| compound | symmetry | system | theory | remark | result |
|---|---|---|---|---|---|
| ScGe₂SbTe₅ | P3m1, trigonal | - | r²SCAN+rVV10 | - | mh* (harmonic average over directions) 0.119 mₑ |
| La4Y2O9 | C2/m | -0.75% biaxial strain in the (100) plane | r2SCAN | - | mh* (harmonic average over directions) 1.759 mₑ; energy relative to the unstrained structure 0.997 meV/atom; half-trace of the in-plane stress tensor (compression negative) -1.293 GPa |
| Ce₂HfO₆ | P3̄m1, trigonal | - | PBEsol | doubtful | mh* (harmonic average over directions) 1.849 mₑ |
| MgCdZnSe₃ | P3m1, trigonal | - | LDA | - | mh* (harmonic average over directions) 0.264 mₑ |
| GeZrSi₂O₈ | I4̄m2, tetragonal | - | PBE | - | mh* (harmonic average over directions) 2.090 mₑ |
| Cs2SnCdI6 | P4/m | +1.5% biaxial strain in the (100) plane, other dimensions held | PBE | - | mh* (harmonic average over directions) 0.341 mₑ; energy relative to the unstrained structure 2.266 meV/atom; half-trace of the in-plane stress tensor (compression negative) 0.536 GPa |
| SnHfO₂S | P4/mmm, tetragonal | at 2 GPa | GLLB-SC | - | mh* (harmonic average over directions) 0.152 mₑ |
| ordered Mg₀.₅Zn₀.₅O | P4/mmm, tetragonal | uniaxial strain ∥ [100]: -1% | LDA (VWN) | doubtful | mh* (harmonic average over directions) 0.732 mₑ |
| Hf₃SnS₈ | I4̄2m, tetragonal | - | PBE | - | mh* (harmonic average over directions) 0.597 mₑ |
| ordered Ti₀.₅Zr₀.₅O₂ | R3̄m, rhombohedral | - | LAK | - | mh* (harmonic average over directions) 0.736 mₑ |
| paraelectric LiNbO₃ | - | at 16 GPa | PBEsol | - | mh* (harmonic average over directions) 0.749 mₑ |
| ordered PbS₀.₇₅Se₀.₂₅ | C2/m, monoclinic | - | PBE | doubtful | mh* (harmonic average over directions) 0.145 mₑ |